Crystal, Space group, Theory, Density [g/cm³], Energy above competing phases [meV/atom], Cohesive energy [eV/atom], States at Fermi level [per eV per atom]
ZrNi2Te3, P21/m, r2SCAN+rVV10, 6.84, 13, 4.47, 0.69